Calculated properties

formula, space group, functional, remark, "energy of mixing ΔE_mix (reference states: Zr₄Ta₂C₅ and Zr₄Ta₂Si₅, both in space group C2/m) [meV/atom]"
Zr4Ta2Si4C, C2/m, SCAN, doubtful: it includes the strain energy of another functional's geometry, 38.09